First-principles data

formula  system  functional  remark  harmonic free energy of adsorption at 10 Pa (200 °C) [eV]  harmonic free energy of adsorption at 10 Pa (300 °C) [eV]  harmonic free energy of adsorption at 10 Pa (400 °C) [eV]
RuCl2(CO)3 adsorbed on Ru(0001)  -  r2SCAN+rVV10//rev-vdW-DF2  the same calculation in rev-vdW-DF2 missed its lab check on binding energies; some starts fell apart, so it may be short-lived  -4.03  -3.75  -3.47
SiF3N(CH3)2 adsorbed on Si-terminated C49-TiSi2(021) (axes a < c < b)  -  optB88-vdW//rev-vdW-DF2  the same calculation in rev-vdW-DF2 missed its lab check on binding energies  0.68  0.94  1.19
CH2CHCCH/Mo(111) adsorption system  -  rev-vdW-DF2  this method missed its lab check on binding energies  -2.71  -2.41  -2.11
Mo(N(CH3)2)4 adsorbed on Mo/Si-terminated tetragonal MoSi2(110)  -  optB88-vdW//rev-vdW-DF2  the same calculation in rev-vdW-DF2 missed its lab check on binding energies  -2.12  -1.71  -1.31
Rh(hfac)(CO)2 adsorbed on Rh(211)  hfac: hexafluoroacetylacetonate  rev-vdW-DF2  this method missed its lab check on binding energies  -2.55  -2.27  -1.99
adsorbed cyclo[CH2CH2CH2CH2CHCH] on the Ru/Si-terminated CsCl-type RuSi(110) surface  -  rev-vdW-DF2  this method missed its lab check on binding energies  0.37  0.63  0.89
CH4 surface species on an Al3Ta(110) slab with aluminum termination  -  optB88-vdW//rev-vdW-DF2  the same calculation in rev-vdW-DF2 missed its lab check on binding energies  0.63  0.78  0.93
CH3NCH2/Ir(111) adsorption system  -  optB88-vdW//rev-vdW-DF2  the same calculation in rev-vdW-DF2 missed its lab check on binding energies  -0.48  -0.20  0.08
NO/Co(0001) adsorption system  -  r2SCAN+rVV10//rev-vdW-DF2  the same calculation in rev-vdW-DF2 missed its lab check on binding energies  -1.16  -0.92  -0.67
cyclo-[CH2CH2CH2CHCH] on Si-terminated Mo3Si(110)  -  r2SCAN+rVV10//rev-vdW-DF2  the same calculation in rev-vdW-DF2 missed its lab check on binding energies  0.45  0.73  1.01
AlH2(CH3) surface species on an Al3Ti(110) slab with aluminum termination  -  optB88-vdW//rev-vdW-DF2  the same calculation in rev-vdW-DF2 missed its lab check on binding energies  -0.57  -0.30  -0.03
NiCp2 adsorbed on Ni(111)  -  r2SCAN+rVV10//rev-vdW-DF2  the same calculation in rev-vdW-DF2 missed its lab check on binding energies  -0.36  -0.09  0.17
O2 adsorbed on the Al/Ir-terminated IrAl(110) surface  -  rev-vdW-DF2  this method missed its lab check on binding energies; some starts fell apart, so it may be short-lived  -0.09  0.16  0.40
Al(C2H5)2(acetylacetonato) adsorbate on Al/Sc-terminated Al3Sc(111)  acac: acetylacetonate  r2SCAN+rVV10//rev-vdW-DF2  the same calculation in rev-vdW-DF2 missed its lab check on binding energies  -0.03  0.30  0.63
Al(dmap)Cl2 adsorbed on Al/Ni-terminated NiAl(110)  dmap: 1-dimethylamino-2-propoxide  optB88-vdW//rev-vdW-DF2  the same calculation in rev-vdW-DF2 missed its lab check on binding energies; an adsorbate has partly split  -0.44  -0.16  0.11
CH3CH2NHCH3 adsorbed on the Ni/Si-terminated NiSi(111) surface  -  r2SCAN+rVV10//rev-vdW-DF2  the same calculation in rev-vdW-DF2 missed its lab check on binding energies  -0.45  -0.19  0.07
AlCl/W(110) adsorption system  -  optB88-vdW//rev-vdW-DF2  the same calculation in rev-vdW-DF2 missed its lab check on binding energies  -1.59  -1.36  -1.13